Calculated properties

r2SCAN with HSE06 band edges run on Ga2Ca3P4 [C2/c], La substitutional on Ca (LaCa), site 8f at 0.12 0.37 0.98, in the growth that favours it most finished: formation energy with the Fermi level at midgap = 0.88 eV
r2SCAN with HSE06 band edges run on dimagnesium diborate [P-1], vacancy on the Mg sublattice (VMg), site 2i at 0.27 0.63 0.9, in the growth that favours it most (remark: further charges may be stable) finished: formation energy with the Fermi level at midgap = 0.98 eV
r2SCAN with HSE06 band edges run on BaZn3V2O10H2 [R-3m], F substitutional on O (F(O)), site 18h at 0.16 0.84 0.56, in the growth that favours it most (remark: further charges may be stable; By its imaginary polar vibration the perfect crystal would distort at 0 K, and these numbers are for the undistorted form) finished: formation energy with the Fermi level at midgap = 0.35 eV
r2SCAN with HSE06 band edges run on BaLu2O4 [Pnma], F on O's site, site 4c at 0.39 0.25 0.52, in the growth that favours it most finished: formation energy with the Fermi level at midgap = -0.85 eV
r2SCAN with HSE06 band edges run on ScAgSe2 [P-3m1], vacancy on the Se sublattice (VSe), in the growth that favours it most (remark: further charges may be stable) finished: formation energy with the Fermi level at midgap = 2.20 eV
r2SCAN+rVV10 with HSE06 band edges run on CuAsO4 [C2/m], Cu interstitial (Cu(i)), in equilibrium with the phases into which the crystal would decompose (remark: further charges may be stable) finished: formation energy with the Fermi level at midgap = 0.00 eV
r2SCAN with HSE06 band edges run on stannite Cu2ZnGeS4 [I-42m], N on S's site, in the growth that favours it most finished: formation energy with the Fermi level at midgap = 2.33 eV
r2SCAN with HSE06 band edges run on ZnCN2 [I-42d], interstitial Zn, in equilibrium with the phases into which the crystal would decompose (remark: further charges may be stable) finished: formation energy with the Fermi level at midgap = 2.19 eV